Calculated properties

| Crystal | Symmetry | System | Functional | Remark | Result |
|---|---|---|---|---|---|
| cubic zirconium carbide | Fm-3m | O bound to the Zr vacancy, O next to 5 Zr, host C displaced off the lattice sites, including the vacancy's formation, O taken from O2 gas, removed Zr referred to the pure element | r2SCAN+rVV10 on rescaled r2SCAN geometries | not checked against measurements | energy of solution ΔE_sol (ZPE not included) 2.43 eV; zero-point-corrected dissolution energy (zero-point term from r²SCAN) 2.45 eV |
| the product complex of the gas-phase ligand exchange Mo((CH3)3CN)2Cl2 + AlH3 → MoH((CH3)3CN)2Cl + AlH2Cl | - | singlet | ωB97X-D3(BJ) | - | r(Mo–Cl) of the scissile bond 4.18 Å; MBO(Mo–Cl) for the bond broken during the reaction 0.02; r(Al–H) of the scissile bond 3.17 Å; MBO(Al–H) for the bond broken during the reaction 0.00; r_Mo–H (bond formed during the reaction) 1.69 Å; Mayer bond order for the molybdenum–hydrogen bond established in the course of the reaction 0.93 |
| OH-terminated GaN(0001) with H2O replacing OH on one in four of the top Ga atoms | - | C atom (in C5H16NSi, which has no bond to the surface; bonded to 3 H and N; one of 2 alike) of reacted SiMe3(NMe2) (turned into C5H16NSi (with H from the slab, with no bond to the surface)), coverage 0.95 per nm² | HSE06 ΔSCF on r2SCAN+rVV10 geometries | its lab check passed, but had no case like this; the slab has an unscreened polarization field; the surface is metastable, as it has a lower form; the slab's own field lowers the top's lines by roughly 0.2 eV against the substrate's; other products may be lower | C 1s binding energy (referenced to the vacuum level of the adsorbate-free surface, calibrated to one measured line) 291.73 eV |
| NH2- and NH-containing a-Si3N4 in a rearranged atomic configuration | - | one impact of a neutral 50 eV Ar atom, incident at 55° from the normal, on a line that passes 1.34 Å from H 2.4 Å below the top and 1.36 Å from N 3.0 Å below the top, slab at 0 K | r2SCAN molecular dynamics | not checked against measurements; one trajectory, not a mean; a learned potential made the glass | number of original slab bonds still broken between the remaining atoms after relaxation 1; count of newly formed bonds among the remaining slab atoms after relaxation 1 |
| 4H-silicon carbide | - | substitutional Cl impurity at the C site next to a substitutional Be impurity at the Si site, on the hexagonal site of C and the quasi-cubic site of Si, net spin 0 μB at charge +1 and 1 μB at charge 0, in a metastable form at charge +1 | HISS | such values missed their lab check | relaxation energy in charge state +1, from the equilibrium geometry of charge state 0 0.81 eV; Huang–Rhys factor for lattice relaxation after the charge-state change 0 → +1, evaluated in charge state +1 14; effective vibrational energy ħΩ of the charge +1 state along the +1/0 configuration coordinate 53 meV; relaxation energy in charge state 0, from the equilibrium geometry of charge state +1 0.56 eV; Huang–Rhys factor for lattice relaxation after the charge-state change +1 → 0, evaluated in charge state 0 10; effective vibrational energy ħΩ of the charge 0 state along the +1/0 configuration coordinate 50 meV |
| amorphous oxide of Ga and Zn in the atomic ratio 1:1 | - | O atom (bonded to 2 Ga and 1 Zn; 2.64 Å from the defect) at interstitial H (charge +1; as a hydroxyl; nearest metals Zn at 2.3 Å, Zn at 2.3 Å, Ga at 2.4 Å, Zn at 2.5 Å and Ga at 3.0 Å) | LAK on r2SCAN geometries | such values missed their lab check; a learned potential made the glass | ¹⁷O C_Q 4.44 MHz |
| PbZrO3 | Pbam | interstitial Cr | r²SCAN | this charge state isn't settled | distance between Cr and its nearest neighbor O in the +6 charge state 1.73 Å; distance between Cr and its nearest neighbor O in the +5 charge state 1.73 Å; distance between Cr and its nearest neighbor O in the +4 charge state 1.84 Å; distance between Cr and its nearest neighbor O in the +3 charge state 1.93 Å; distance between Cr and its nearest neighbor O in the +2 charge state 1.97 Å; distance between Cr and its nearest neighbor O in the +1 charge state 1.98 Å |
| single Zr atom adsorbed on Au(100) | - | - | transition-state theory on PBEsol with r2SCAN+rVV10's prefactor | the same calculation in r2SCAN+rVV10 missed its lab check on barriers; the adatom is metastable, as it's lower once it enters or rearranges the surface; the prefactor is assumed, and may be tenfold off; only a scale, as the barrier is under 3 kT | exchange frequency per pathway with a surface atom at 100 °C 2.8e+11 s⁻¹; exchange frequency per pathway with a surface atom at 250 °C 6.1e+11 s⁻¹; exchange frequency per pathway with a surface atom at 400 °C 9.4e+11 s⁻¹ |
| amorphous 3:2:1 indium-gallium-zinc oxide | - | O atom (bonded to 1 In, 2 Ga and 1 Zn; to 2 In, 1 Ga and 1 Zn without the defect; 2.89 Å from the defect) at an O vacancy with one H 6.8 Å away (charge +1; as H on metal; the missing O was bonded to 2 In, 1 Ga and 1 Zn; the metals nearest to the vacant site are Zn at 1.9 Å, In at 1.9 Å, Ga at 2.3 Å, In at 2.5 Å and In at 3.4 Å) | HSE06 on r2SCAN geometries | such values missed their lab check; a learned potential made the glass; includes a lasting rearrangement of the glass | ¹⁷O C_Q 4.20 MHz |
| rhombohedral lanthanum aluminate | - | substitutional vanadium impurity at the Al site, charge +2, atom: Al with 6 O at 1.87 to 1.98 Å, 3.8 Å from the defect | r2SCAN ΔSCF | such values missed their lab check, which had only other elements | Al 2p core-electron binding energy shift (ΔCEBE) relative to the pristine lattice 0.27 eV; Al 2p BE shift due to initial-state effects, relative to the perfect lattice 0.30 eV; final-state contribution to the Al 2p core-level shift relative to the perfect crystal -0.03 eV |
| surface reaction HCHO_ads → CH2_ads + O_ads on Ru(0001) with 5.9 × 10¹⁴ cm⁻² of preadsorbed CH3 | - | 1.02 nm² cell | RPBE//rev-vdW-DF2 | - | activation energy (Ea) relative to the adsorbed reactant state 0.72 eV; reverse barrier referenced to the products adsorbed separately 1.62 eV; ΔETS relative to the clean surface (gas-phase reference for both) 0.21 eV |
| anatase (titanium dioxide) | - | substitutional Cu impurity at the Ti site, net spin 4 μB at charge +1 and 3 μB at charge 0 | r²SCAN | the same atoms are lower as another defect; the host also self-traps holes; such energies were too low in their lab check | vertical photoionization energy for hole emission from charge state +1 0.98 eV |